{"formula": "In₅P₃As₂", "sg": "R3m, #160", "xc": "SevenNet-l3i5 (machine-learned potential)", "G_VRH [GPa]": 27.83, "Hill Young's modulus EH [GPa]": 71.12, "elastic modulus C11 [GPa]": 92.81, "elastic modulus C12 [GPa]": 35.47, "elastic modulus C13 [GPa]": 30.83, "elastic modulus C33 [GPa]": 99.82}
{"formula": "L12 MnNi3", "sg": "Pm-3m", "xc": "DFT (PBE)", "formation energy from the elements [eV atom⁻¹]": -0.1}
{"formula": "Ga7AlAs8", "sg": "P3m1", "xc": "DFT (PBE)", "remark": "doubtful: it includes the strain energy of another functional's geometry", "formation energy from the elements [eV atom⁻¹]": -0.4}
{"formula": "zinc-blende SiGe", "xc": "WC", "theoretical min. direct gap [eV]": 1.494}
{"formula": "SnGe5Si10", "sg": "P1", "case": "-3.6% uniaxial strain along [010]", "xc": "DFT (PBEsol)", "distance from tin to the furthest atom in its first coordination sphere [Å]": 2.548, "average transverse strain [%]": 0.772}
{"formula": "Sr2ZrTiO6", "sg": "I4/m", "case": "-3% biaxial strain in the (110) plane", "xc": "DFT (PBEsol)", "theoretical min. direct gap [eV]": 2.708}
{"formula": "InGaS₂", "sg": "P-6m2, #187", "case": "on the lattice of InGaSe2", "xc": "PBE+D3(BJ)", "remark": "without LO-TO splitting", "highest-frequency Γ mode without LO–TO splitting [cm-1]": 299}
{"formula": "BaPbSn₂O₆", "sg": "I4mm, #107", "xc": "MS2", "theoretical electronic band gap [eV]": 1.5}
{"formula": "CsCl-type TiRu", "case": "+3% uniaxial strain along [001], other dimensions held", "xc": "DFT (PBEsol)", "lowest q = 0 optical phonon frequency ν_opt (minus sign if imaginary) [cm-1]": 210.4}
{"formula": "GaAlS₃", "sg": "R-3c, #167", "xc": "MACE-MPA-0 (machine-learned potential)", "formation energy from the elements [eV atom⁻¹]": -0.7}
{"formula": "HfZrO₄", "sg": "P-4m2, #115", "xc": "TPSS", "formation energy from the elements [eV atom⁻¹]": -3.5}
{"formula": "NbZr2O6", "sg": "P-3m1", "case": "+1.2% biaxial strain in the (0001) plane", "xc": "WC", "strain energy Es [meV atom⁻¹]": 2.661, "average in-plane stress (tensile positive) [GPa]": 3.191}